First-principles data

With DFT-PBEsol, we obtain for KLiCdSe$_{2}$ in C2/m a formation energy of -0.99 eV per atom.

With DFT-PBEsol, we obtain for Zr$_{2}$Ni$_{3}$ in Cmce a formation energy of -0.41 eV per atom.

Calculations on PbZn$_{2}$O$_{3}$ in Immm with DFT-r2SCAN yield a formation energy of -1.35 eV per atom.

Calculations on Sr$_{2}$BiSbO$_{2}$S$_{3}$ in P-1 (P-1-type order, 60% pairs of dissimilar atoms) with DFT-r2SCAN yield a formation energy of -1.73 eV per atom.

With DFT-r2SCAN, we obtain for Ru$_{5}$CoAl$_{6}$ in Cmmm a formation energy of -0.70 eV per atom.

With DFT-r2SCAN, we obtain for Cr$_{3}$Ni in Pm-3n a formation energy of 0.31 eV per atom.

Calculations on Ag$_{3}$SO$_{4}$F in P-43m with DFT-PBEsol yield a formation energy of -0.88 eV per atom.

With DFT-PBEsol, we obtain for Mg2ZnHgTe4 in Aem2 a formation energy of -0.53 eV per atom.

With PET-MAD-S 1.6 (machine-learned potential), we obtain for In$_{4}$Se$_{3}$ (tetraindium triselenide) in Pnnm a formation energy of -0.57 eV per atom.

Calculations on Fe$_{2}$Ni$_{9}$Ge in P4/mmm with MACE-MPA-0 (machine-learned potential) yield a formation energy of -0.15 eV per atom.

Calculations on Fe$_{5}$Hg in Cmmm with MACE-MPA-0 (machine-learned potential) yield a formation energy of 0.27 eV per atom.

Calculations on BaBi$_{2}$Al$_{2}$O$_{7}$ in R32 with PBEsol+D3 (remark: doubtful: it includes the strain energy of another functional's geometry) yield a formation energy of -2.27 eV per atom.

With DFT (LDA), we obtain for AlP2N3 in P-3m1 a formation energy of -0.17 eV per atom.

With DFT-r2SCAN, we obtain for TiPdSi$_{2}$ in Pmmm a formation energy of -0.47 eV per atom.

Calculations on Fe$_{5}$Pt$_{4}$Ni in Pmmm with MACE-MPA-0 (machine-learned potential) yield a formation energy of -0.19 eV per atom.

With DFT-HSE06, we obtain for NaLuTe$_{2}$ in P6$_{3}$/mmc a formation energy of -1.46 eV per atom.

Calculations on Ba$_{6}$Ni$_{5}$O$_{15}$ in R32 with vdW-DF2 yield a formation energy of -2.10 eV per atom.

With DFT-PBEsol, we obtain for Hf$_{3}$TaNi$_{4}$ in P4/mmm a formation energy of -0.33 eV per atom.

Calculations on Ti$_{3}$Co$_{5}$Al$_{4}$ in Pmm2 with PET-OMat-S (machine-learned potential) yield a formation energy of -0.41 eV per atom.

With DFT-HSE06, we obtain for Mg$_{2}$ZrRu$_{4}$Ge in P4/mmm a formation energy of -0.36 eV per atom.

Calculations on RuGe in Pnma with DFT-HSE06 (remark: doubtful: it includes the strain energy of another functional's geometry) yield a formation energy of -0.36 eV per atom.

Calculations on SbGaO$_{3}$ in Pm-3m with DFT-HSE06 yield a formation energy of -1.12 eV per atom.

With DFT-r2SCAN, we obtain for Sr$_{2}$NiAuAl$_{4}$ in Amm2 a formation energy of -0.52 eV per atom.

Experiment gives Cu2GeTe3 (phase not stated) a formation enthalpy of -92 kJ/mol (298 K, EMF). Calculations on Cu$_{2}$GeTe$_{3}$ (copper germanium telluride) in Cm with SOGGA11 (remark: doubtful: it includes the strain energy of another functional's geometry) yield a formation energy of -0.03 eV per atom.

With rev-vdW-DF2, we obtain for VWS3Se in No. 160 a formation energy of -0.92 eV per atom.

With GAM, we obtain for Ba$_{2}$AuNiSb$_{2}$ in P-6m2 a formation energy of -0.47 eV per atom.

Calculations on MgHgZn2Te4 in Amm2 with LAK (remark: doubtful: it includes the strain energy of another functional's geometry) yield a formation energy of -0.53 eV per atom.

Calculations on CrCu$_{5}$ in Cmmm with r2SCAN+rVV10 (remark: doubtful: it includes the strain energy of another functional's geometry) yield a formation energy of 0.11 eV per atom.

Calculations on CoCuAl$_{2}$ in I4/mmm with revTPSS yield a formation energy of -0.38 eV per atom.

With HSE06+D3(BJ), we obtain for NbWZr$_{2}$S$_{8}$ in P3m1 a formation energy of -1.31 eV per atom.

With DFT-PBEsol, we obtain for WTa$_{2}$Co in R-3m a formation energy of 0.29 eV per atom.

Calculations on CaPd$_{3}$Si$_{2}$ in P6/mmm with DFT (LDA) (remark: doubtful: it includes the strain energy of another functional's geometry) yield a formation energy of -0.79 eV per atom.